Crystal; System; Method; Remark; Result
interstitial H near the interface of SiO2 on 4H-SiC(11-20); 1.5 Å into the 4H-SiC from interface 1, bonded to 1 C + 1 Si at charge +1, bonded to 2 Si at charge -1; hybrid DFT (HSE06); "one site in one model; a metastable level; this method missed its lab check"; "thermodynamic charge-state transition energy (+1/0) measured from the valence band top of 4H-SiC 2.11 eV; +1/0 transition level below the CBM of 4H-SiC 1.02 eV; E(+1/0) − EV, with EV of amorphous SiO₂ 4.51 eV; thermodynamic transition level (+1/0), energy below the conduction band minimum of amorphous SiO₂ 2.96 eV; thermodynamic charge-state transition energy (0/-1) measured from the valence band top of 4H-SiC 1.81 eV; 0/-1 transition level below the CBM of 4H-SiC 1.33 eV"
interstitial C near the interface of Al2O3 on 4H-SiC(0001); 0.7 Å into the amorphous Al2O3 from interface 1, the Si face, (0001), of 4H-SiC against Al2O3, bonded to 1 C + 3 Si at charge +2, bonded to 4 Si at charge -2; hybrid DFT (HSE06); "one site in one model; a metastable level; includes a wider rearrangement of the stack; the defect moves or rebonds away from this site; not converged with the cell's size; this method missed its lab check"; "thermodynamic charge-state transition energy (0/-1) measured from the valence band top of 4H-SiC 2.10 eV; 0/-1 transition level below the CBM of 4H-SiC 1.04 eV; E(0/-1) − EV, with EV of amorphous Al₂O₃ 3.68 eV; thermodynamic transition level (0/-1), energy below the conduction band minimum of amorphous Al₂O₃ 1.76 eV; thermodynamic charge-state transition energy (-1/-2) measured from the valence band top of 4H-SiC 1.00 eV; -1/-2 transition level below the CBM of 4H-SiC 2.13 eV"